DFT results

Formula  Symmetry  System  Method  Volume per atom [A^3/atom]
LaSc3N4  P-43m, no. 215  -  r2SCAN  16.2
RbSrCaO6I  R3, no. 146  P = 5 GPa  PBEsol0  14.7
Pt2CuGa  P4/mmm, no. 123  -  r2SCAN  14.0
eta-Ti3N2  R-3m  -  GFN1-xTB (tight binding)  10.9
TaNi6Sn  P4/mmm, no. 123  -  HSE06  12.2
NiCu3  Pm-3m  -  PBEsol  11.0
Sr2Ag8ZnHg  P-6m2, no. 187  -  HSE06  22.4
KRb3Pd2O4  Cm, no. 8  -  r2SCAN  17.5
GeSi7  Amm2  -  r2SCAN  20.4
Sc4Zn3CuSn4  Imm2  -  PET-OMAD-S (machine-learned potential)  19.0
RuCuAl4  R-3m  -  optB86b-vdW  16.5
KSnH  P2_1/m, no. 11  -  PBEsol+SOC  26.6